Simulation summary

formula	symmetry	method	remark	formation energy [eV per atom]
tetragonal Ca2AlNbO6	P4/mmm, no. 123	r2SCAN	doubtful: it includes the strain energy of another functional's geometry	-3.16
rhombohedral Al2TeSe	R3m, no. 160	PBE+D3(BJ)	-	-0.44
monoclinic TaNb4N5	Cm, no. 8	r2SCAN	-	-1.38
tetragonal MgLuIn3Tl3	P-4m2, no. 115	PET-OMat-S (machine-learned potential)	-	-0.11
monoclinic KNiHf2F11	C2/m, no. 12	PBE+U	-	-3.68
YInN2	P3m1	r2SCAN	-	-0.99
tetragonal Ta5Ge3	I4/mcm, no. 140	PBE	doubtful: it includes the strain energy of another functional's geometry	-0.33
trigonal PbCdTe2	P3m1, no. 156	PBE	-	-0.32
tetragonal Ba2PbSnCl8	P4mm, no. 99	PET-MAD-S 1.6+D3(BJ) (machine-learned potential)	-	-2.12
orthorhombic Cu3Cd	Pmmm, no. 47	RPBE	doubtful: it includes the strain energy of another functional's geometry	0.10
L12 Ni3Fe	Pm-3m, no. 221	PBE	doubtful: it includes the strain energy of another functional's geometry	-0.07
NbMoAl10	R-3	PW91	doubtful: it includes the strain energy of another functional's geometry	-0.25